Calculated properties

According to GW (G₀W₀@HSE06), SnAgCsCl6 in P312 (+4.5% shear, axes [11-20] and [1-100]) has a calculated min. direct gap of 4.893 eV.
At the HSE level, ZrV2N in Cmmm shows an atomic volume of 13.1 Å3/atom.
At the r2SCAN+D3(BJ) level, ClF in P21/c (under an applied pressure of 3 GPa) shows a calculated VBM–CBM gap of 2.21 eV.
At the HISS level, Al2La6O in Fm-3m (under uniaxial strain of -0.75% in the [110] direction) shows an atomic volume of 29.4 Å3/atom.
At the r²SCAN level, ZnPtCoZr in F-43m (in the unit cell of ZrCoNiZn) shows a lowest Γ-point phonon frequency excluding acoustic modes (imaginary reported as negative) of 183.9 cm^-1.
At the MS0 level, Ta2RuNiSn2 in I-42d shows a calculated VBM–CBM gap of 0.34 eV.
According to GGA-PBEsol, NaBC in P63/mmc (biaxially strained by +3% in the (0001) plane, cell otherwise fixed) (remark: doubtful) has an εs of 12.6.
According to HSE, PdNb3 in Pm-3n has a mean density of states in a window of roughly ±0.4 eV centred on EF of 0.760 states/eV per atom.
At the r²SCAN level, ZnO in F-43m (+3.38% shear, axes [001] and [110]) shows a strain energy Es of 2.912 meV/atom and a tangential stress of 2.232 GPa.
At the r²SCAN level, Zn3Pb2S2Se3 in R3m (in the unit cell of Hg2Zn3S2Se3) shows a lowest Γ-point phonon frequency excluding acoustic modes (imaginary reported as negative) of -52.25 cm^-1.
At the HSE level, Rh4TiHf3P4 in P-43m shows a calculated VBM–CBM gap of 1.73 eV.
According to GGA-PBEsol, SiGe3O8 in P2/m has a calculated VBM–CBM gap of 2.21 eV.
According to r²SCAN, VB2 in R-3m (under uniaxial strain of -0.8% in the [0001] direction) has a lowest Γ-point phonon frequency excluding acoustic modes (imaginary reported as negative) of 290.1 cm^-1.
At the r²SCAN level, Ga3CuSr in I4mm shows a formation energy of -0.43 eV atom⁻¹.
At the GGA-PBEsol level, InNi2Ta in Fm-3m shows an atomic volume of 14.2 Å3/atom.
According to HSE, In2LaRbBr6 in R3 has a calculated min. direct gap of 4.137 eV.